Q: What does rev-vdW-DF2 give for the band of the rock of CH3 bonded to N (mixed with the antisymmetric N-C stretch of CH3 bonded to N; the 2nd highest in wavenumber of 4 such; 2 modes per cell) at the reacting site before the step O-H* + O-SiMe2(NMe2)* → (O)2SiMe2* + HNMe2 (earlier: SiMe2(NMe2)2 binds at O-H and loses NMe2 as HNMe2) on a-SiO2 surface at a coverage of 4.1 OH/nm² (cell covering 1.5 square nanometres) (remark: not checked against measurements; one small patch, and a learned potential made the glass)?
A: The infrared intensity (per cell, field normal to the surface) is 47 km/mol.